r²SCAN+D3(BJ) run on ZrSn2TeSSe4 (Cm) finished: crystal density = 5.508 g cm⁻³, average nearest-neighbor distance = 2.654 Å, cell length a = 14.46 Å, b lattice parameter = 3.765 Å, c-axis lattice parameter = 9.227 Å, β (conventional cell) = 105.2 degrees
DFT (r2SCAN) run on intermetallic La2Ni3Pd2Au2 (Fmm2) finished: crystal density = 11.07 g cm⁻³, average nearest-neighbor distance = 2.711 Å, cell length a = 5.221 Å, b lattice parameter = 13.40 Å, c-axis lattice parameter = 9.094 Å, avg. distance from Pd to its 11 NNs = 2.920 Å
DFT (r2SCAN) run on lanthanum palladium silicide (LaPdSi2) (Cmcm) finished: crystal density = 6.355 g cm⁻³, average nearest-neighbor distance = 2.645 Å, cell length a = 4.349 Å, b lattice parameter = 17.08 Å, c-axis lattice parameter = 4.242 Å, avg. distance from Si to its 3 NNs = 2.453 Å
DFT (r2SCAN) run on Ta2Nb2As3P5 (P1) finished: crystal density = 7.632 g cm⁻³, average nearest-neighbor distance = 2.508 Å, cell length a = 4.824 Å, b lattice parameter = 6.674 Å, c-axis lattice parameter = 6.929 Å, avg. distance from As to its 6 NNs = 2.670 Å
DFT (r2SCAN) run on HfZrTi2Ge2 (Fmm2) finished: crystal density = 7.918 g cm⁻³, average nearest-neighbor distance = 2.727 Å, avg. distance from Hf to its 5 NNs = 2.786 Å, avg. distance from Zr to its 5 NNs = 2.786 Å
DFT (PBEsol) run on elpasolite Br6Cs2LaNa finished: crystal density = 3.990 g cm⁻³, average nearest-neighbor distance = 3.098 Å, cell length a = 11.47 Å, avg. distance from Br to its 2 NNs = 2.868 Å [experiment: Br6Cs2LaNa (phase not stated): density = 3.9 g/cm³ (Ce-doped)]
DFT (PBEsol) run on intermetallic MnCoRh2Al4 (I4mm) finished: crystal density = 7.088 g cm⁻³, average nearest-neighbor distance = 2.525 Å, cell length a = 4.112 Å, c-axis lattice parameter = 23.70 Å, avg. distance from Co to its 8 NNs = 2.519 Å, avg. distance from Rh to its 8 NNs = 2.538 Å
DFT (PBEsol) run on yttrium oxide (Y2O3) (C2/m) finished: crystal density = 5.659 g cm⁻³, average nearest-neighbor distance = 2.257 Å, avg. distance from Y to its 7 NNs = 2.356 Å [experiment: Y2O3 (cubic, Ia-3): density = 5.03 g/cm³ (X-ray density)]
DFT (r2SCAN) run on ordered CdSn0.25Ge0.75As2 (I-4m2) finished: crystal density = 5.493 g cm⁻³, average nearest-neighbor distance = 2.526 Å, cell length a = 8.251 Å, c-axis lattice parameter = 12.31 Å, avg. distance from Ge to its 4 NNs = 2.494 Å, avg. distance from Sn to its 4 NNs = 2.625 Å
DFT (r2SCAN) run on Ag6AsBiO8 (R3) finished: crystal density = 7.672 g cm⁻³, average nearest-neighbor distance = 2.020 Å, cell length a = 8.225 Å, c-axis lattice parameter = 11.74 Å, avg. distance from Bi to its 4 NNs = 2.237 Å
DFT (r2SCAN) run on CdNiPd2PtSc2Zn (I212121) finished: crystal density = 9.575 g cm⁻³, average nearest-neighbor distance = 2.736 Å, cell length a = 5.895 Å, b lattice parameter = 5.895 Å, c-axis lattice parameter = 14.66 Å, avg. distance from Pt to its 12 NNs = 2.844 Å
DFT (r2SCAN) run on intermetallic Hf2FeCoNi5 (P-1) finished: crystal density = 11.14 g cm⁻³, average nearest-neighbor distance = 2.446 Å, cell length a = 4.641 Å, b lattice parameter = 4.669 Å, c-axis lattice parameter = 6.271 Å, avg. distance from Co to its 8 NNs = 2.411 Å
DFT (r2SCAN) run on ordered PbSnSe0.5Te0.75S0.75 (C2/m) finished: crystal density = 6.881 g cm⁻³, average nearest-neighbor distance = 3.032 Å, cell length a = 15.10 Å, b lattice parameter = 8.710 Å, c-axis lattice parameter = 8.698 Å, β (conventional cell) = 125.1 degrees
DFT (r2SCAN) run on cesium silver chromium telluride (Cs2Ag2CrTe4) (C2/m) finished: crystal density = 5.859 g cm⁻³, average nearest-neighbor distance = 3.050 Å, cell length a = 16.52 Å, b lattice parameter = 4.286 Å, c-axis lattice parameter = 8.856 Å, β (conventional cell) = 109.3 degrees
hybrid DFT (HSE06) run on Cs2RbTcO4 (I-42m) finished: crystal density = 4.380 g cm⁻³, average nearest-neighbor distance = 2.219 Å, cell length a = 6.417 Å, c-axis lattice parameter = 9.448 Å, avg. distance from Cs to its 4 NNs = 2.932 Å, avg. distance from Rb to its 4 NNs = 2.905 Å
DFT (PBEsol) run on CdZnSe2 (Pmn21) finished: crystal density = 5.544 g cm⁻³, average nearest-neighbor distance = 2.486 Å, cell length a = 4.125 Å, b lattice parameter = 8.325 Å, c-axis lattice parameter = 5.857 Å, avg. distance from Cd to its 4 NNs = 2.625 Å
hybrid DFT (HSE06) run on CdGeHgTe4 (C2) finished: crystal density = 5.994 g cm⁻³, average nearest-neighbor distance = 2.666 Å, avg. distance from Hg to its 4 NNs = 2.842 Å, avg. distance from Cd to its 4 NNs = 2.849 Å
DFT (r2SCAN) run on Ca8Zn3CdSi4 (Pm-3m) finished: crystal density = 3.225 g cm⁻³, average nearest-neighbor distance = 3.125 Å, cell length a = 7.254 Å, avg. distance from Zn to its 8 NNs = 3.130 Å, avg. distance from Cd to its 8 NNs = 3.175 Å
DFT (r2SCAN) run on Sr2Pd3Au3Ga2 (C2/m) finished: crystal density = 9.854 g cm⁻³, average nearest-neighbor distance = 2.643 Å, cell length a = 8.616 Å, b lattice parameter = 8.434 Å, c-axis lattice parameter = 5.681 Å, β (conventional cell) = 90.32 degrees
r²SCAN+rVV10 run on AlB4P3Sb2 (R3m) finished: crystal density = 4.240 g cm⁻³, average nearest-neighbor distance = 2.062 Å, avg. distance from Al to its 3 NNs = 2.263 Å
hybrid DFT (HSE06) run on ordered Sn0.5Si0.5C2N4 (P-43m) finished: crystal density = 1.515 g cm⁻³, average nearest-neighbor distance = 1.288 Å, cell length a = 6.955 Å, avg. distance from Si to its 4 NNs = 1.674 Å, avg. distance from Sn to its 4 NNs = 1.949 Å
DFT (r2SCAN) run on Ba2O7Sb2 (Cmcm) finished: crystal density = 6.316 g cm⁻³, average nearest-neighbor distance = 2.088 Å, cell length a = 4.065 Å, b lattice parameter = 27.90 Å, c-axis lattice parameter = 5.843 Å, avg. distance from Ba to its 6 NNs = 2.702 Å
hybrid DFT (HSE06) run on hafnium nickel aluminum arsenide (Hf2Ni2AlAs) (I-42d) finished: crystal density = 9.567 g cm⁻³, average nearest-neighbor distance = 2.524 Å, cell length a = 5.837 Å, c-axis lattice parameter = 11.74 Å, avg. distance from As to its 4 NNs = 2.515 Å
hybrid DFT (HSE06) run on Be4Sn4P6BiSb (P1) finished: crystal density = 4.906 g cm⁻³, average nearest-neighbor distance = 2.309 Å, cell length a = 6.815 Å, b lattice parameter = 6.860 Å, c-axis lattice parameter = 7.893 Å, avg. distance from Sb to its 2 NNs = 2.435 Å
DFT (r2SCAN) run on ordered FeCo2In0.25Ga0.75 (Pm-3m) finished: crystal density = 8.944 g cm⁻³, average nearest-neighbor distance = 2.454 Å, cell length a = 5.740 Å, avg. distance from Ga to its 8 NNs = 2.465 Å, avg. distance from In to its 8 NNs = 2.550 Å
DFT (r2SCAN) run on HfTa4CN3 (Cm) finished: crystal density = 14.78 g cm⁻³, average nearest-neighbor distance = 2.168 Å, cell length a = 9.837 Å, b lattice parameter = 4.409 Å, c-axis lattice parameter = 6.963 Å, β (conventional cell) = 134.6 degrees
DFT (r2SCAN) run on intermetallic Ti12Fe3Co (C2/m) finished: crystal density = 5.609 g cm⁻³, average nearest-neighbor distance = 2.525 Å, cell length a = 10.08 Å, b lattice parameter = 8.897 Å, c-axis lattice parameter = 5.347 Å, β (conventional cell) = 98.40 degrees
DFT (PBEsol) run on Au2Co3Mn2NNi (Fmm2) finished: crystal density = 12.00 g cm⁻³, average nearest-neighbor distance = 2.077 Å, cell length a = 7.378 Å, b lattice parameter = 7.471 Å, c-axis lattice parameter = 7.562 Å, average distance from Ni to the nearest atom = 1.959 Å
DFT (r2SCAN) run on ordered CuI0.25Cl0.75 (P-43m) finished: crystal density = 4.787 g cm⁻³, average nearest-neighbor distance = 2.371 Å, cell length a = 5.530 Å, avg. distance from I to its 4 NNs = 2.567 Å, avg. distance from Cl to its 4 NNs = 2.343 Å
DFT (r2SCAN) run on Re4FeSi3 (I4/mcm) finished: crystal density = 13.98 g cm⁻³, average nearest-neighbor distance = 2.449 Å, cell length a = 9.401 Å, c-axis lattice parameter = 4.757 Å, avg. distance from Fe to its 6 NNs = 2.446 Å
hybrid DFT (HSE06) run on CdGeK2SSe3 (Cm) finished: crystal density = 3.995 g cm⁻³, average nearest-neighbor distance = 2.594 Å, cell length a = 6.812 Å, b lattice parameter = 11.38 Å, c-axis lattice parameter = 6.636 Å, β (conventional cell) = 120.7 degrees
DFT (PBEsol) run on Ru4Pt2CoNiAl8 (I4/mmm) finished: crystal density = 8.965 g cm⁻³, average nearest-neighbor distance = 2.555 Å, cell length a = 5.985 Å, c-axis lattice parameter = 11.67 Å, avg. distance from Co to its 8 NNs = 2.581 Å, avg. distance from Ni to its 8 NNs = 2.615 Å